Relaxed structures from a DFT study of SiH2I2 adsorbed on Ni/Si-terminated NiSi(111) precovered with 1.9 acac per nm²

They can include metastable forms and reference structures, such as a clean host or a free molecule. Learned potentials proposed many of the starting structures, and made any amorphous part.

A slab (C15H23I2Ni56O6Si65), relaxed in rev-vdW-DF2 with the first 68 atoms held:
167
Lattice="12.7812 0 0 -2.3901 12.0786 0 0 0 27.5" pbc="T T F"
Si 12.391 1.375 6
Si 5.402 4.395 6
Si 11.195 7.415 6
Si 4.207 10.434 6
Ni 7.761 0.351 6.214
Ni 0.773 3.371 6.214
Ni 6.566 6.391 6.214
Ni -0.422 9.41 6.214
Si 2.795 2.331 6.349
Si 8.588 5.351 6.349
Si 1.6 8.37 6.349
Si 7.393 11.39 6.349
Si 8.068 2.721 6.425
Si 1.08 5.741 6.425
Si 6.873 8.76 6.425
Si -0.115 11.78 6.425
Ni 10.09 1.681 6.56
Ni 3.102 4.701 6.56
Ni 8.895 7.721 6.56
Ni 1.907 10.74 6.56
Si 5.46 0.657 6.774
Si 11.253 3.677 6.774
Si 4.265 6.697 6.774
Si 10.058 9.716 6.774
Ni 4.741 2.824 7.511
Ni 10.534 5.844 7.511
Ni 3.546 8.863 7.511
Ni 9.339 11.883 7.511
Ni 1.213 1.257 7.78
Ni 7.007 4.277 7.78
Ni 0.018 7.296 7.78
Ni 5.811 10.316 7.78
Si 7.483 0.404 8.517
Si 0.494 3.424 8.517
Si 6.288 6.443 8.517
Si -0.701 9.463 8.517
Ni 8.646 2.4 8.731
Ni 1.658 5.42 8.731
Ni 7.451 8.439 8.731
Ni 0.463 11.459 8.731
Si 10.668 1.36 8.866
Si 3.16 1.75 8.942
Si 3.68 4.379 8.866
Si 8.953 4.77 8.942
Si 9.473 7.399 8.866
Si 1.965 7.789 8.942
Si 2.485 10.419 8.866
Si 7.758 10.809 8.942
Ni 5.182 0.71 9.077
Ni 10.975 3.73 9.077
Ni 3.987 6.749 9.077
Ni 9.78 9.769 9.077
Si 6.345 2.706 9.291
Si -0.643 5.725 9.291
Si 5.15 8.745 9.291
Si -1.838 11.765 9.291
Ni -0.167 1.853 10.028
Ni 5.627 4.873 10.028
Ni -1.362 7.892 10.028
Ni 4.432 10.912 10.028
Ni 9.087 0.286 10.296
Ni 2.099 3.305 10.296
Ni 7.892 6.325 10.296
Ni 0.903 9.345 10.296
Si 8.368 2.453 11.033
Si 1.38 5.472 11.033
Si 7.173 8.492 11.033
Si 0.185 11.512 11.033
Ni 3.748 1.421 11.215
Ni 8.326 10.506 11.246
Ni 9.518 4.473 11.275
Ni 2.549 7.494 11.256
Si 5.767 0.376 11.403
Si 11.543 3.385 11.403
Si 4.045 3.771 11.45
Si 4.556 6.416 11.403
Si 9.835 6.843 11.383
Si 10.347 9.46 11.386
Si 2.859 9.831 11.425
Si 11.049 0.766 11.472
Ni -0.931 5.736 11.533
Ni 6.072 2.712 11.554
Ni 4.875 8.761 11.566
Ni -2.094 11.8 11.57
Si 1.462 1.726 11.765
Si 7.215 4.75 11.828
Si 0.271 7.729 11.818
Si 6.049 10.786 11.83
Ni 0.716 3.888 12.518
Ni -0.523 9.929 12.574
Ni 7.653 0.924 12.68
Ni 6.432 6.976 12.685
Ni 9.966 2.353 12.825
Ni 2.94 5.306 12.814
Ni 8.767 8.398 12.808
Ni 1.739 11.362 12.784
Ni 10.328 6.408 13.537
Si 3.434 1.343 13.609
Si 9.164 4.375 13.64
Si 2.251 7.386 13.647
Ni 3.347 9.46 13.646
Si 8.068 10.451 13.633
Ni 11.671 0.413 13.681
Ni 4.601 3.423 13.656
Ni 1.104 1.717 13.947
Si -0.547 5.28 13.883
Si 10.717 8.711 13.927
Si 11.906 2.801 14.007
Si 4.818 5.766 13.955
Ni -0.072 7.55 14.023
Si -1.35 11.568 14.015
Si 3.636 11.785 13.951
Si 6.684 2.514 14.092
Ni 6.886 4.761 14.086
Si 5.446 8.562 14.101
Ni 5.723 10.798 14.071
Si 9.459 0.652 14.207
Si 2.388 3.553 14.234
Si 8.2 6.725 14.205
Si 1.113 9.645 14.203
O 6.748 1.83 15.641
C 6.255 0.478 15.735
C 5.028 6.525 15.746
O 5.508 7.88 15.656
O 0.488 10.177 15.68
C -0.883 10.611 15.721
C 10.914 9.379 15.767
O 9.326 0.789 15.9
O 8.096 6.856 15.903
O -0.404 7.537 16.077
C 4.923 11.55 16.141
C 6.091 5.523 16.155
H 9.963 9.726 16.195
H 4.296 1.14 16.332
C 7.456 5.69 16.294
H 3.051 7.172 16.323
C 6.284 11.719 16.299
H 5.686 4.608 16.599
H 9.295 4.611 16.576
C -1.292 8.268 16.564
H 4.514 10.636 16.583
H 8.1 10.626 16.598
C 5.079 0.456 16.692
H 0.726 4.787 16.7
H 3.409 5.469 16.736
C 3.833 6.483 16.68
H 1.994 0.322 16.827
H 0.113 2.379 16.806
H 2.256 11.528 16.781
C -1.04 11.516 16.933
H -2.082 11.862 17.022
C 8.322 4.752 17.073
C 7.133 10.784 17.102
H 7.844 3.773 17.213
H 6.642 9.814 17.258
Si 0.57 3.577 17.555
H 5.403 0.802 17.689
H 4.132 6.793 17.696
H 9.916 7.726 17.862
C 10.982 8.004 17.945
H -0.752 10.993 17.861
H 8.531 5.199 18.061
H 7.347 11.254 18.077
H -1.244 7.189 18.422
I 2.736 3.053 18.616
H -1.755 8.918 18.558
I 11.658 4.048 19.297

A slab (C15H23I2Ni56O6Si65), relaxed in rev-vdW-DF2 with the first 68 atoms held:
167
Lattice="12.7812 0 0 -2.3901 12.0786 0 0 0 27.5" pbc="T T F"
Si 12.391 1.375 6
Si 5.402 4.395 6
Si 11.195 7.415 6
Si 4.207 10.434 6
Ni 7.761 0.351 6.214
Ni 0.773 3.371 6.214
Ni 6.566 6.391 6.214
Ni -0.422 9.41 6.214
Si 2.795 2.331 6.349
Si 8.588 5.351 6.349
Si 1.6 8.37 6.349
Si 7.393 11.39 6.349
Si 8.068 2.721 6.425
Si 1.08 5.741 6.425
Si 6.873 8.76 6.425
Si -0.115 11.78 6.425
Ni 10.09 1.681 6.56
Ni 3.102 4.701 6.56
Ni 8.895 7.721 6.56
Ni 1.907 10.74 6.56
Si 5.46 0.657 6.774
Si 11.253 3.677 6.774
Si 4.265 6.697 6.774
Si 10.058 9.716 6.774
Ni 4.741 2.824 7.511
Ni 10.534 5.844 7.511
Ni 3.546 8.863 7.511
Ni 9.339 11.883 7.511
Ni 1.213 1.257 7.78
Ni 7.007 4.277 7.78
Ni 0.018 7.296 7.78
Ni 5.811 10.316 7.78
Si 7.483 0.404 8.517
Si 0.494 3.424 8.517
Si 6.288 6.443 8.517
Si -0.701 9.463 8.517
Ni 8.646 2.4 8.731
Ni 1.658 5.42 8.731
Ni 7.451 8.439 8.731
Ni 0.463 11.459 8.731
Si 10.668 1.36 8.866
Si 3.16 1.75 8.942
Si 3.68 4.379 8.866
Si 8.953 4.77 8.942
Si 9.473 7.399 8.866
Si 1.965 7.789 8.942
Si 2.485 10.419 8.866
Si 7.758 10.809 8.942
Ni 5.182 0.71 9.077
Ni 10.975 3.73 9.077
Ni 3.987 6.749 9.077
Ni 9.78 9.769 9.077
Si 6.345 2.706 9.291
Si -0.643 5.725 9.291
Si 5.15 8.745 9.291
Si -1.838 11.765 9.291
Ni -0.167 1.853 10.028
Ni 5.627 4.873 10.028
Ni -1.362 7.892 10.028
Ni 4.432 10.912 10.028
Ni 9.087 0.286 10.296
Ni 2.099 3.305 10.296
Ni 7.892 6.325 10.296
Ni 0.903 9.345 10.296
Si 8.368 2.453 11.033
Si 1.38 5.472 11.033
Si 7.173 8.492 11.033
Si 0.185 11.512 11.033
Ni 3.749 1.422 11.218
Ni 2.55 7.494 11.25
Ni 8.325 10.507 11.247
Ni 9.517 4.477 11.286
Si 5.769 0.375 11.403
Si 11.539 3.383 11.403
Si 4.048 3.771 11.447
Si 4.556 6.416 11.402
Si 9.834 6.845 11.383
Si 10.348 9.461 11.384
Si 2.86 9.83 11.419
Si 11.05 0.766 11.476
Ni -0.933 5.737 11.534
Ni 6.074 2.711 11.554
Ni 4.874 8.761 11.565
Ni -2.094 11.8 11.572
Si 1.462 1.722 11.759
Si 7.216 4.751 11.831
Si 0.272 7.727 11.812
Si 6.048 10.785 11.831
Ni 0.719 3.884 12.513
Ni -0.525 9.928 12.578
Ni 7.652 0.923 12.684
Ni 6.427 6.977 12.69
Ni 9.966 2.349 12.829
Ni 2.94 5.303 12.808
Ni 8.769 8.399 12.804
Ni 1.741 11.358 12.781
Ni 10.317 6.404 13.541
Si 3.434 1.328 13.613
Si 2.255 7.384 13.638
Ni 3.346 9.464 13.639
Si 8.069 10.445 13.634
Ni 11.675 0.405 13.69
Ni 4.603 3.414 13.657
Si 9.161 4.37 13.66
Ni 1.105 1.701 13.941
Si -0.562 5.269 13.879
Si 10.719 8.707 13.93
Si 11.917 2.799 13.996
Si 4.816 5.755 13.954
Ni -0.071 7.538 14.013
Si -1.348 11.554 14.038
Si 3.632 11.791 13.956
Si 6.691 2.516 14.1
Ni 6.885 4.762 14.088
Si 5.426 8.555 14.106
Ni 5.716 10.792 14.073
Si 9.458 0.638 14.204
Si 2.39 3.536 14.198
Si 8.187 6.738 14.205
Si 1.118 9.631 14.189
O 6.763 1.831 15.649
C 6.251 0.487 15.744
C 4.998 6.511 15.747
O 5.439 7.879 15.666
O 0.509 10.15 15.674
C -0.859 10.586 15.739
C -1.852 9.358 15.777
O 9.321 0.754 15.905
O 8.056 6.937 15.896
O -0.386 7.518 16.062
C 4.903 11.541 16.146
C 6.09 5.554 16.179
H 9.982 9.708 16.212
H 4.3 1.179 16.338
H 10.469 3.107 16.338
C 7.439 5.786 16.344
H 2.987 7.075 16.313
C 6.269 11.679 16.288
H 5.719 4.634 16.643
C -1.278 8.237 16.559
H 4.48 10.629 16.578
H 8.076 10.566 16.569
C 5.073 0.483 16.701
H 9.317 4.841 16.721
H 3.417 5.393 16.734
C 3.799 6.425 16.676
H 2.235 11.561 16.788
H 1.975 0.311 16.855
H 11.942 1.209 16.978
C -0.982 11.455 16.981
C 7.11 10.723 17.074
C 8.318 4.914 17.177
H 6.611 9.753 17.206
H -2.033 11.715 17.166
H 7.896 3.909 17.311
Si 11.349 2.504 17.366
H 5.402 0.823 17.698
H 4.081 6.756 17.69
I 0.403 4.116 17.754
H 9.918 7.72 17.858
C 10.996 7.947 17.936
H -0.585 10.926 17.864
H 7.323 11.171 18.061
H 8.448 5.38 18.171
H -1.256 7.096 18.38
H -1.695 8.838 18.577
I 10.059 2.167 19.452

A slab (C15H23I2Ni56O6Si65), relaxed in rev-vdW-DF2 with the first 68 atoms held:
167
Lattice="12.7812 0 0 -2.3901 12.0786 0 0 0 27.5" pbc="T T F"
Si 12.391 1.375 6
Si 5.402 4.395 6
Si 11.195 7.415 6
Si 4.207 10.434 6
Ni 7.761 0.351 6.214
Ni 0.773 3.371 6.214
Ni 6.566 6.391 6.214
Ni -0.422 9.41 6.214
Si 2.795 2.331 6.349
Si 8.588 5.351 6.349
Si 1.6 8.37 6.349
Si 7.393 11.39 6.349
Si 8.068 2.721 6.425
Si 1.08 5.741 6.425
Si 6.873 8.76 6.425
Si -0.115 11.78 6.425
Ni 10.09 1.681 6.56
Ni 3.102 4.701 6.56
Ni 8.895 7.721 6.56
Ni 1.907 10.74 6.56
Si 5.46 0.657 6.774
Si 11.253 3.677 6.774
Si 4.265 6.697 6.774
Si 10.058 9.716 6.774
Ni 4.741 2.824 7.511
Ni 10.534 5.844 7.511
Ni 3.546 8.863 7.511
Ni 9.339 11.883 7.511
Ni 1.213 1.257 7.78
Ni 7.007 4.277 7.78
Ni 0.018 7.296 7.78
Ni 5.811 10.316 7.78
Si 7.483 0.404 8.517
Si 0.494 3.424 8.517
Si 6.288 6.443 8.517
Si -0.701 9.463 8.517
Ni 8.646 2.4 8.731
Ni 1.658 5.42 8.731
Ni 7.451 8.439 8.731
Ni 0.463 11.459 8.731
Si 10.668 1.36 8.866
Si 3.16 1.75 8.942
Si 3.68 4.379 8.866
Si 8.953 4.77 8.942
Si 9.473 7.399 8.866
Si 1.965 7.789 8.942
Si 2.485 10.419 8.866
Si 7.758 10.809 8.942
Ni 5.182 0.71 9.077
Ni 10.975 3.73 9.077
Ni 3.987 6.749 9.077
Ni 9.78 9.769 9.077
Si 6.345 2.706 9.291
Si -0.643 5.725 9.291
Si 5.15 8.745 9.291
Si -1.838 11.765 9.291
Ni -0.167 1.853 10.028
Ni 5.627 4.873 10.028
Ni -1.362 7.892 10.028
Ni 4.432 10.912 10.028
Ni 9.087 0.286 10.296
Ni 2.099 3.305 10.296
Ni 7.892 6.325 10.296
Ni 0.903 9.345 10.296
Si 8.368 2.453 11.033
Si 1.38 5.472 11.033
Si 7.173 8.492 11.033
Si 0.185 11.512 11.033
Ni 3.749 1.422 11.218
Ni 2.549 7.494 11.25
Ni 8.325 10.506 11.247
Ni 9.517 4.477 11.286
Si 5.768 0.374 11.403
Si 11.538 3.383 11.403
Si 4.048 3.771 11.446
Si 4.555 6.415 11.402
Si 9.834 6.844 11.383
Si 10.347 9.461 11.384
Si 2.86 9.83 11.419
Si 11.05 0.765 11.476
Ni -0.933 5.737 11.534
Ni 6.073 2.71 11.554
Ni 4.874 8.761 11.564
Ni -2.095 11.799 11.572
Si 1.462 1.721 11.759
Si 7.216 4.75 11.831
Si 0.272 7.727 11.812
Si 6.048 10.785 11.831
Ni 0.718 3.884 12.512
Ni -0.525 9.928 12.577
Ni 7.652 0.923 12.683
Ni 6.426 6.976 12.69
Ni 9.965 2.348 12.829
Ni 2.939 5.302 12.808
Ni 8.768 8.398 12.804
Ni 1.74 11.357 12.781
Ni 10.316 6.402 13.541
Si 3.433 1.327 13.613
Si 2.254 7.383 13.638
Ni 3.345 9.463 13.638
Si 8.068 10.443 13.634
Ni 11.674 0.404 13.691
Ni 4.602 3.413 13.656
Si 9.159 4.369 13.66
Ni 1.104 1.7 13.941
Si -0.563 5.268 13.88
Si 10.719 8.706 13.928
Si 11.916 2.798 13.996
Si 4.815 5.754 13.952
Ni -0.072 7.537 14.012
Si -1.349 11.552 14.038
Si 3.631 11.79 13.954
Si 6.689 2.514 14.1
Ni 6.883 4.76 14.087
Si 5.425 8.553 14.106
Ni 5.715 10.79 14.073
Si 9.457 0.637 14.204
Si 2.389 3.535 14.198
Si 8.186 6.736 14.205
Si 1.117 9.63 14.189
O 6.761 1.829 15.649
C 6.248 0.485 15.743
C 4.994 6.51 15.745
O 5.437 7.877 15.666
O 0.507 10.148 15.674
C -0.86 10.584 15.739
C 10.928 9.357 15.776
O 9.319 0.75 15.905
O 8.053 6.93 15.897
O -0.389 7.516 16.062
C 4.9 11.539 16.145
C 6.083 5.55 16.177
H 9.979 9.707 16.209
H 4.297 1.177 16.335
H 10.472 3.107 16.34
C 7.433 5.779 16.341
H 2.982 7.076 16.308
C 6.266 11.676 16.287
H 5.71 4.63 16.639
C -1.283 8.234 16.557
H 4.476 10.627 16.576
H 8.072 10.56 16.571
C 5.069 0.48 16.699
H 9.308 4.827 16.718
H 3.408 5.392 16.725
C 3.792 6.424 16.671
H 2.232 11.559 16.784
H 1.974 0.307 16.858
H 11.947 1.212 16.98
C -0.985 11.452 16.982
C 7.105 10.718 17.074
C 8.309 4.903 17.174
H 6.605 9.749 17.205
H -2.036 11.713 17.165
H 7.884 3.898 17.304
Si 11.353 2.507 17.368
H 5.398 0.82 17.697
H 4.072 6.751 17.687
I 0.405 4.122 17.755
H 9.91 7.681 17.833
C 10.98 7.938 17.928
H -0.591 10.921 17.865
H 7.317 11.165 18.061
H 8.44 5.365 18.168
H -1.257 7.102 18.384
H -1.746 8.833 18.567
I 10.064 2.17 19.454

A slab (C15H23I2Ni56O6Si65), relaxed in rev-vdW-DF2 with the first 68 atoms held:
167
Lattice="12.7812 0 0 -2.3901 12.0786 0 0 0 27.5" pbc="T T F"
Si 12.391 1.375 6
Si 5.402 4.395 6
Si 11.195 7.415 6
Si 4.207 10.434 6
Ni 7.761 0.351 6.214
Ni 0.773 3.371 6.214
Ni 6.566 6.391 6.214
Ni -0.422 9.41 6.214
Si 2.795 2.331 6.349
Si 8.588 5.351 6.349
Si 1.6 8.37 6.349
Si 7.393 11.39 6.349
Si 8.068 2.721 6.425
Si 1.08 5.741 6.425
Si 6.873 8.76 6.425
Si -0.115 11.78 6.425
Ni 10.09 1.681 6.56
Ni 3.102 4.701 6.56
Ni 8.895 7.721 6.56
Ni 1.907 10.74 6.56
Si 5.46 0.657 6.774
Si 11.253 3.677 6.774
Si 4.265 6.697 6.774
Si 10.058 9.716 6.774
Ni 4.741 2.824 7.511
Ni 10.534 5.844 7.511
Ni 3.546 8.863 7.511
Ni 9.339 11.883 7.511
Ni 1.213 1.257 7.78
Ni 7.007 4.277 7.78
Ni 0.018 7.296 7.78
Ni 5.811 10.316 7.78
Si 7.483 0.404 8.517
Si 0.494 3.424 8.517
Si 6.288 6.443 8.517
Si -0.701 9.463 8.517
Ni 8.646 2.4 8.731
Ni 1.658 5.42 8.731
Ni 7.451 8.439 8.731
Ni 0.463 11.459 8.731
Si 10.668 1.36 8.866
Si 3.16 1.75 8.942
Si 3.68 4.379 8.866
Si 8.953 4.77 8.942
Si 9.473 7.399 8.866
Si 1.965 7.789 8.942
Si 2.485 10.419 8.866
Si 7.758 10.809 8.942
Ni 5.182 0.71 9.077
Ni 10.975 3.73 9.077
Ni 3.987 6.749 9.077
Ni 9.78 9.769 9.077
Si 6.345 2.706 9.291
Si -0.643 5.725 9.291
Si 5.15 8.745 9.291
Si -1.838 11.765 9.291
Ni -0.167 1.853 10.028
Ni 5.627 4.873 10.028
Ni -1.362 7.892 10.028
Ni 4.432 10.912 10.028
Ni 9.087 0.286 10.296
Ni 2.099 3.305 10.296
Ni 7.892 6.325 10.296
Ni 0.903 9.345 10.296
Si 8.368 2.453 11.033
Si 1.38 5.472 11.033
Si 7.173 8.492 11.033
Si 0.185 11.512 11.033
Ni 3.749 1.422 11.216
Ni 8.325 10.507 11.248
Ni 9.518 4.473 11.279
Ni 2.549 7.494 11.254
Si 5.769 0.375 11.403
Si 11.541 3.382 11.406
Si 4.046 3.771 11.447
Si 4.556 6.416 11.403
Si 9.835 6.844 11.382
Si 10.347 9.461 11.384
Si 2.86 9.829 11.422
Si 11.049 0.767 11.475
Ni -0.932 5.736 11.533
Ni 6.073 2.711 11.554
Ni 4.875 8.761 11.565
Ni -2.095 11.8 11.571
Si 1.462 1.724 11.759
Si 7.215 4.751 11.828
Si 0.272 7.727 11.817
Si 6.048 10.785 11.833
Ni 0.716 3.888 12.517
Ni -0.522 9.927 12.573
Ni 7.654 0.923 12.684
Ni 6.428 6.977 12.691
Ni 9.965 2.35 12.831
Ni 2.94 5.304 12.812
Ni 8.769 8.401 12.804
Ni 1.741 11.359 12.781
Ni 10.324 6.409 13.538
Si 3.431 1.332 13.607
Si 9.164 4.376 13.644
Si 2.255 7.385 13.645
Ni 3.348 9.462 13.644
Si 8.066 10.447 13.636
Ni 11.671 0.408 13.686
Ni 4.602 3.416 13.655
Ni 1.102 1.71 13.939
Si -0.556 5.277 13.883
Si 10.72 8.711 13.926
Si 11.911 2.804 14.009
Si 4.817 5.757 13.956
Ni -0.07 7.545 14.022
Si -1.347 11.563 14.019
Si 3.632 11.79 13.954
Si 6.689 2.515 14.093
Ni 6.888 4.762 14.086
Si 5.43 8.551 14.115
Ni 5.717 10.79 14.076
Si 9.458 0.642 14.21
Si 2.389 3.539 14.208
Si 8.195 6.735 14.201
Si 1.118 9.638 14.194
O 6.752 1.834 15.646
C 6.244 0.488 15.74
O 5.467 7.867 15.673
O 0.501 10.169 15.673
C -0.867 10.606 15.723
C 5.017 6.501 15.754
C 10.922 9.379 15.767
O 9.315 0.768 15.908
O 8.081 6.891 15.897
O -0.394 7.543 16.079
C 4.9 11.548 16.147
C 6.101 5.524 16.164
H 9.973 9.733 16.195
H 4.29 1.175 16.329
C 7.46 5.723 16.301
H 3.014 7.077 16.332
C 6.264 11.695 16.294
H 5.72 4.6 16.61
H 9.32 4.689 16.558
C -1.288 8.268 16.563
H 4.48 10.636 16.581
H 8.074 10.586 16.589
C 5.064 0.482 16.695
H 11.907 1.513 16.716
H 3.436 5.391 16.749
C 3.823 6.421 16.69
H 1.968 0.339 16.823
H 2.228 11.56 16.782
C -1.011 11.495 16.947
C 8.351 4.801 17.072
C 7.105 10.745 17.09
H -2.063 11.778 17.091
H 7.894 3.812 17.209
H 6.608 9.775 17.228
H 5.39 0.825 17.692
I 0.351 4.325 17.734
H 4.113 6.749 17.703
Si 11.617 2.39 17.877
H 10.225 2.897 17.908
H 9.91 7.725 17.85
C 10.976 8 17.941
H -0.656 10.978 17.854
H 8.559 5.247 18.061
H 7.319 11.196 18.075
H -1.251 7.185 18.421
H -1.764 8.913 18.556
I 11.963 1.105 19.957

A slab (C15H23I2Ni56O6Si65), relaxed in rev-vdW-DF2 with the first 68 atoms held:
167
Lattice="12.7812 0 0 -2.3901 12.0786 0 0 0 27.5" pbc="T T F"
Si 12.391 1.375 6
Si 5.402 4.395 6
Si 11.195 7.415 6
Si 4.207 10.434 6
Ni 7.761 0.351 6.214
Ni 0.773 3.371 6.214
Ni 6.566 6.391 6.214
Ni -0.422 9.41 6.214
Si 2.795 2.331 6.349
Si 8.588 5.351 6.349
Si 1.6 8.37 6.349
Si 7.393 11.39 6.349
Si 8.068 2.721 6.425
Si 1.08 5.741 6.425
Si 6.873 8.76 6.425
Si -0.115 11.78 6.425
Ni 10.09 1.681 6.56
Ni 3.102 4.701 6.56
Ni 8.895 7.721 6.56
Ni 1.907 10.74 6.56
Si 5.46 0.657 6.774
Si 11.253 3.677 6.774
Si 4.265 6.697 6.774
Si 10.058 9.716 6.774
Ni 4.741 2.824 7.511
Ni 10.534 5.844 7.511
Ni 3.546 8.863 7.511
Ni 9.339 11.883 7.511
Ni 1.213 1.257 7.78
Ni 7.007 4.277 7.78
Ni 0.018 7.296 7.78
Ni 5.811 10.316 7.78
Si 7.483 0.404 8.517
Si 0.494 3.424 8.517
Si 6.288 6.443 8.517
Si -0.701 9.463 8.517
Ni 8.646 2.4 8.731
Ni 1.658 5.42 8.731
Ni 7.451 8.439 8.731
Ni 0.463 11.459 8.731
Si 10.668 1.36 8.866
Si 3.16 1.75 8.942
Si 3.68 4.379 8.866
Si 8.953 4.77 8.942
Si 9.473 7.399 8.866
Si 1.965 7.789 8.942
Si 2.485 10.419 8.866
Si 7.758 10.809 8.942
Ni 5.182 0.71 9.077
Ni 10.975 3.73 9.077
Ni 3.987 6.749 9.077
Ni 9.78 9.769 9.077
Si 6.345 2.706 9.291
Si -0.643 5.725 9.291
Si 5.15 8.745 9.291
Si -1.838 11.765 9.291
Ni -0.167 1.853 10.028
Ni 5.627 4.873 10.028
Ni -1.362 7.892 10.028
Ni 4.432 10.912 10.028
Ni 9.087 0.286 10.296
Ni 2.099 3.305 10.296
Ni 7.892 6.325 10.296
Ni 0.903 9.345 10.296
Si 8.368 2.453 11.033
Si 1.38 5.472 11.033
Si 7.173 8.492 11.033
Si 0.185 11.512 11.033
Ni 3.749 1.422 11.216
Ni 8.325 10.507 11.248
Ni 9.518 4.473 11.28
Ni 2.549 7.494 11.254
Si 5.769 0.375 11.403
Si 11.541 3.382 11.406
Si 4.046 3.772 11.447
Si 4.556 6.416 11.403
Si 9.835 6.844 11.382
Si 10.347 9.461 11.384
Si 2.86 9.829 11.422
Si 11.049 0.766 11.475
Ni -0.932 5.736 11.533
Ni 6.073 2.711 11.554
Ni 4.875 8.761 11.565
Ni -2.095 11.8 11.571
Si 1.462 1.724 11.759
Si 7.215 4.751 11.828
Si 0.272 7.727 11.817
Si 6.048 10.785 11.833
Ni 0.716 3.888 12.517
Ni -0.522 9.927 12.573
Ni 7.654 0.923 12.684
Ni 6.428 6.978 12.692
Ni 9.965 2.35 12.831
Ni 2.94 5.304 12.812
Ni 8.769 8.401 12.804
Ni 1.741 11.359 12.781
Ni 10.324 6.409 13.538
Si 3.431 1.331 13.608
Si 9.164 4.376 13.644
Si 2.255 7.385 13.645
Ni 3.348 9.462 13.644
Si 8.066 10.447 13.636
Ni 11.671 0.408 13.686
Ni 4.602 3.416 13.655
Ni 1.102 1.71 13.939
Si -0.556 5.277 13.883
Si 10.72 8.711 13.926
Si 11.911 2.804 14.009
Si 4.816 5.757 13.955
Ni -0.07 7.545 14.022
Si -1.348 11.563 14.02
Si 3.633 11.79 13.954
Si 6.689 2.515 14.093
Ni 6.888 4.761 14.086
Si 5.429 8.551 14.115
Ni 5.717 10.79 14.076
Si 9.458 0.642 14.211
Si 2.389 3.539 14.207
Si 8.195 6.734 14.201
Si 1.117 9.638 14.194
O 6.753 1.834 15.646
C 6.245 0.488 15.74
O 5.467 7.867 15.673
O 0.501 10.169 15.673
C -0.868 10.605 15.723
C 5.016 6.501 15.754
C 10.922 9.378 15.767
O 9.316 0.768 15.909
O 8.081 6.888 15.898
O -0.393 7.543 16.079
C 4.9 11.549 16.148
C 6.099 5.523 16.163
H 9.972 9.731 16.194
H 4.291 1.176 16.329
C 7.459 5.72 16.3
H 3.014 7.079 16.332
C 6.265 11.696 16.296
H 5.717 4.599 16.609
H 9.317 4.684 16.557
C -1.289 8.267 16.563
H 4.48 10.636 16.583
H 8.074 10.588 16.589
C 5.065 0.482 16.695
H 11.912 1.508 16.715
H 3.434 5.392 16.748
C 3.822 6.422 16.69
H 1.969 0.336 16.826
H 2.228 11.56 16.782
C -1.011 11.494 16.949
C 8.348 4.795 17.07
C 7.106 10.746 17.091
H -2.063 11.777 17.092
H 7.889 3.805 17.203
H 6.609 9.777 17.231
H 5.391 0.825 17.693
I 0.35 4.322 17.736
H 4.112 6.749 17.703
H 9.913 7.691 17.836
Si 11.615 2.387 17.872
H 10.223 2.895 17.893
C 10.971 7.994 17.938
H -0.657 10.974 17.855
H 8.555 5.237 18.06
H 7.321 11.199 18.076
H -1.242 7.195 18.427
H 10.98 8.911 18.548
I 11.948 1.105 19.956
